DFT results

compound & symmetry & theory & result & measured \\
\hline
CsRbCo$_2$O$_4$ & #82 & r²SCAN+U & density 4.84 g/cm³; energy above competing phases 19 meV/atom & - \\
2H-PbI$_2$ & #164 & rev-vdW-DF2 & density 6.01 g/cm³; energy above competing phases -634 meV/atom & density 6160 kg/m³ (hexagonal, 298 K) \\
K5NO4(NO3)2 & Imm2 & r2SCAN meta-GGA & density 2.51 g/cm³; energy above competing phases 51 meV/atom; cohesive energy 3.66 eV/atom & - \\
HfSnO3 & R-3 & vdW-DF-cx & density 6.75 g/cm³; energy above competing phases 127 meV/atom & - \\
Sc$_3$BTe & #221 & r²SCAN+rVV10 & density 4.59 g/cm³; energy above competing phases 183 meV/atom; cohesive energy 4.95 eV/atom; states at Fermi level 0.64 per eV per atom & - \\
Ba$_2$PdAg & #225 & r²SCAN+rVV10 & density 6.74 g/cm³; energy above competing phases 36 meV/atom; cohesive energy 3.38 eV/atom; states at Fermi level 0.48 per eV per atom & - \\
Pb$_2$OF$_2$ & #137 & r2SCAN meta-GGA & density 8.08 g/cm³; energy above competing phases -12 meV/atom; cohesive energy 4.09 eV/atom & density 8.16 g/cm³ (single crystal, measured density) \\
Rb4SiO4 & I-4 & r2SCAN meta-GGA & density 3.85 g/cm³; cohesive energy 4.20 eV/atom & - \\
Ba$_2$BiScO$_5$ & #46 & r2SCAN meta-GGA & density 6.57 g/cm³; energy above competing phases 9 meV/atom; cohesive energy 5.49 eV/atom & - \\
NaCl-type LaSb & - & r²SCAN+rVV10 & density 6.21 g/cm³; cohesive energy 5.03 eV/atom; states at Fermi level 0.07 per eV per atom & cohesive energy 913 kJ/mol (heats of formation) \\
MgPdPt & Pnma & r2SCAN meta-GGA & density 11.76 g/cm³; energy above competing phases 2 meV/atom; cohesive energy 4.48 eV/atom; states at Fermi level 0.34 per eV per atom & - \\
orthorhombic MgGeN$_2$ & #33 & r2SCAN meta-GGA & density 4.39 g/cm³; energy above competing phases -251 meV/atom & density 4.41 g/cm³ (X-ray density, X-ray powder diffraction) \\
Tb$_3$Ni$_4$Cd$_2$ & #160 & r2SCAN meta-GGA & density 9.20 g/cm³; energy above competing phases 151 meV/atom; states at Fermi level 0.54 per eV per atom & - \\
Li$_4$In$_2$O$_5$ & #65 & r2SCAN meta-GGA & density 4.64 g/cm³; energy above competing phases 47 meV/atom; cohesive energy 4.21 eV/atom & - \\
ThSi$_2$ & #191 & r²SCAN+rVV10 & density 7.87 g/cm³; cohesive energy 6.00 eV/atom; states at Fermi level 0.43 per eV per atom & density 7.78 g/cm³ (β, hexagonal, theoretical (X-ray) density) \\
AlOI & #29 & r²SCAN+D4 & density 4.12 g/cm³; energy above competing phases 82 meV/atom & - \\